Compound  Symmetry  Theory  Remark  Energy of mixing ΔE_mix (reference states: Cs₂Sr₂AsSb and Cs₂Ba₂AsSb, both in space group P4mm) [meV/atom]
AsBaCs₂SbSr  Pmm2, #25  hybrid DFT (HSE06)  doubtful: it includes the strain energy of another functional's geometry  9.038